First-principles data

| Formula | System | Functional | Remark | Zn 2p core-level binding energy shift relative to the Zn average in the defect-free film [eV] |
|---|---|---|---|---|
| amorphous InGaZnO₄ quenched at 3 K/ps | Zn atom (neighbours O at 1.90, 1.95, 2.03 and 2.05 Å; nearest metal In at 2.97 Å; 2.39 Å from the defect) at interstitial H (charge +1; as a hydroxyl; nearest metals Zn at 2.4 Å, Zn at 2.4 Å, In at 2.5 Å, Ga at 2.6 Å and Ga at 2.9 Å) | r2SCAN ΔSCF | not checked against measurements; a learned potential made the glass; includes a lasting rearrangement of the glass; without the cell's charged background, about 0.2 eV higher per unit of positive charge | 0.02 |